| Formula | Space group | Method | Result |
|---|---|---|---|
| TaW₁₄Mo | Cmmm, orthorhombic | r²SCAN | imaginary part of the interband dielectric function at 3 eV 20; imaginary part of the interband dielectric function at 5 eV 21 |
| Hf₅Ge₂Si₂ | Cmce, orthorhombic | r²SCAN | imaginary part of the interband dielectric function at 0.5 eV 63; imaginary part of the interband dielectric function at 0.75 eV 28; imaginary part of the interband dielectric function at 1 eV 26; imaginary part of the interband dielectric function at 1.25 eV 25; imaginary part of the interband dielectric function at 1.5 eV 25; imaginary part of the interband dielectric function at 2 eV 16 |
| Nb6PtSn | Pm-3 | r²SCAN | imaginary part of the interband dielectric function at 0.5 eV 100; imaginary part of the interband dielectric function at 0.75 eV 49; imaginary part of the interband dielectric function at 1 eV 57; imaginary part of the interband dielectric function at 1.25 eV 58; imaginary part of the interband dielectric function at 1.5 eV 48; imaginary part of the interband dielectric function at 2 eV 34 |
| Ba₂Pd₂Al₃ | C2/m, monoclinic | r²SCAN | imaginary part of the interband dielectric function at 0.5 eV 52; imaginary part of the interband dielectric function at 0.75 eV 37; imaginary part of the interband dielectric function at 1 eV 26; imaginary part of the interband dielectric function at 1.25 eV 19; imaginary part of the interband dielectric function at 1.5 eV 15; imaginary part of the interband dielectric function at 2 eV 12 |
| MoNi₄Pd | F4̄3m, cubic | r²SCAN | imaginary part of the interband dielectric function at 3 eV 20; imaginary part of the interband dielectric function at 5 eV 6.4 |
| La₂Ni₃Ga₂ | Cmcm, orthorhombic | r²SCAN | imaginary part of the interband dielectric function at 0.5 eV 76; imaginary part of the interband dielectric function at 0.75 eV 52; imaginary part of the interband dielectric function at 1 eV 39; imaginary part of the interband dielectric function at 1.25 eV 32; imaginary part of the interband dielectric function at 1.5 eV 28; imaginary part of the interband dielectric function at 2 eV 21 |
| ZrNiAu | I4mm, tetragonal | r²SCAN | imaginary part of the interband dielectric function at 3 eV 24; imaginary part of the interband dielectric function at 5 eV 8.7 |
| BaSr₃Ag | Pm3̄m, cubic | r²SCAN | imaginary part of the interband dielectric function at 3 eV 3.8; imaginary part of the interband dielectric function at 5 eV 1.6 |
| La₃Pd₃Al₈ | Immm, orthorhombic | r²SCAN | imaginary part of the interband dielectric function at 0.5 eV 39; imaginary part of the interband dielectric function at 0.75 eV 40; imaginary part of the interband dielectric function at 1 eV 38; imaginary part of the interband dielectric function at 1.25 eV 36; imaginary part of the interband dielectric function at 1.5 eV 34; imaginary part of the interband dielectric function at 2 eV 26 |
| La2Cu2AsO2Se | P4mm | r²SCAN | imaginary part of the interband dielectric function at 0.5 eV 14; imaginary part of the interband dielectric function at 0.75 eV 7.5; imaginary part of the interband dielectric function at 1 eV 2.1; imaginary part of the interband dielectric function at 1.25 eV 2.5; imaginary part of the interband dielectric function at 1.5 eV 1.6; imaginary part of the interband dielectric function at 2 eV 0.94 |
| Sc6C2O2N | C2/m | r²SCAN | imaginary part of the interband dielectric function at 3 eV 6.6; imaginary part of the interband dielectric function at 5 eV 6.9 |
| Mg₃ZrIn₄ | I4/mmm, tetragonal | r²SCAN | imaginary part of the interband dielectric function at 0.5 eV 78; imaginary part of the interband dielectric function at 0.75 eV 56; imaginary part of the interband dielectric function at 1 eV 40; imaginary part of the interband dielectric function at 1.25 eV 39; imaginary part of the interband dielectric function at 1.5 eV 37; imaginary part of the interband dielectric function at 2 eV 31 |
| TiPd₅ | Cmmm, orthorhombic | r²SCAN | imaginary part of the interband dielectric function at 3 eV 20; imaginary part of the interband dielectric function at 5 eV 5.4 |
| Mg₂AgSn₂ | Cmmm, orthorhombic | r²SCAN | imaginary part of the interband dielectric function at 0.5 eV 129; imaginary part of the interband dielectric function at 0.75 eV 106; imaginary part of the interband dielectric function at 1 eV 66; imaginary part of the interband dielectric function at 1.25 eV 37; imaginary part of the interband dielectric function at 1.5 eV 23; imaginary part of the interband dielectric function at 2 eV 8.6 |
| CaIr₆In₆ | Immm, orthorhombic | r²SCAN | imaginary part of the interband dielectric function at 3 eV 8.6; imaginary part of the interband dielectric function at 5 eV 8.3 |
| cementite-type Pd₃P | - | r²SCAN | imaginary part of the interband dielectric function at 3 eV 9.8; imaginary part of the interband dielectric function at 5 eV 6.0 |